{"compound": "LaPdAl2", "space_group": "Cmcm", "method": "r2SCAN", "theoretical density [g cm⁻³]": 5.78, "energy above the convex hull of competing phases [meV per atom]": 5, "cohesive energy [eV per atom]": 4.58, "electronic DOS g(EF) [per eV per atom]": 0.47}
{"compound": "orthorhombic NpO3F", "space_group": "No. 63", "method": "r2SCAN+rVV10", "theoretical density [g cm⁻³]": 6.92, "cohesive energy [eV per atom]": 5.58}